{"formula": "HfO2", "sg": "Pca21", "case": "N on O's site next to N on O's site, charge +3, spin 1/2, on the O site with 3 Hf at a mean 2.10 Å and the O site with 4 Hf at a mean 2.18 Å, about C1 symmetry, nucleus: Hf with 6 O at 1.96 to 2.35 Å and 2 N at 2.21 to 2.70 Å, 2.7 Å from the atom with the most spin", "xc": "HSE06", "remark": "the electron may be partly the host's own", "net spin on the atom (in its Voronoi cell) [electrons]": 0.030, "net s spin on the atom (in its PAW sphere) [electrons]": 0.002, "net p spin on the atom (in its PAW sphere) [electrons]": 0.004, "net d spin on the atom (in its PAW sphere) [electrons]": 0.025}
{"formula": "amorphous In-Ga-Zn oxide (In:Ga:Zn = 1:3:6)", "case": "O atom (neighbours Ga at 1.80 Å (which has 4 O), Zn at 1.91 Å (4 O), Zn at 1.92 Å (5 O); 3.78 Å from the defect) at an O vacancy (charge 0; the missing O was bonded to 2 Ga and 1 Zn; nearest metals Ga at 1.0 Å, Ga at 2.0 Å, Zn at 2.4 Å, Zn at 3.1 Å and Zn at 3.6 Å), 1 eV broadening, energy scale calibrated to ZnO's measured peak", "xc": "LAK with a full core hole on r2SCAN geometries", "remark": "such values missed their lab check; a learned potential made the glass", "onset of the O K-edge absorption (where the cross-section reaches 0.25 Mb) [eV]": 532.40, "centroid of the O K-edge absorption (over 528 to 548 eV) [eV]": 538.37, "peak energy of the O K-edge absorption (1st of 2 peaks) [eV]": 535.9, "peak energy of the O K-edge absorption (2nd of 2 peaks) [eV]": 545.5}
{"formula": "otherwise adsorbate-free InN(11-20) surface", "case": "reaction NH2* → NH* + H* (decomposition of an adsorbed fragment; the group's H moves to a surface N atom that is three or more bonds from its site, and its N atom bonds to a surface In atom that is two bonds from its site) at two bonded surface atoms (In-NH2 and N-H), 1.40 nm² slab cell", "xc": "r2SCAN+rVV10", "H-N distance at the transition state (a bond that the reaction forms) [Å]": 1.22, "N-In distance at the transition state (a bond that the reaction forms) [Å]": 2.34, "N-H distance at the transition state (a bond that the reaction breaks) [Å]": 1.39, "lower bound on the transition state's imaginary frequency [cm-1]": 1235}
{"formula": "bimolecular gas-phase exchange WH2(O)F2 + BH3 → WH3(O)F + BH2F", "xc": "transition-state theory with Eckart tunneling on ωB97M-V//ωB97X-D3(BJ)", "remark": "not checked against measurements; in ωB97M-V at 300 °C it's limited by collisions, so only an upper bound; overstated, as the saddle lies below the reactants", "log10 of the rate constant in cm³ molecule⁻¹ s⁻¹ (100 °C, high-pressure limit)": -9.2, "log10 of the rate constant in cm³ molecule⁻¹ s⁻¹ (200 °C, high-pressure limit)": -9.2, "log10 of the rate constant in cm³ molecule⁻¹ s⁻¹ (300 °C, high-pressure limit)": -9.1, "log10 of the rate constant in cm³ molecule⁻¹ s⁻¹ (400 °C, high-pressure limit)": -9.1}